| formula | functional | remark | unrelaxed work of separation [J/m²] |
|---|---|---|---|
| Co3Zr/amorphous SiO2 stack | r2SCAN | a learned potential made the glass | 1.908 |
| Fe3Lu on amorphous SiO2 | r2SCAN | a learned potential made the glass; the effective work function missed its lab check | 2.528 |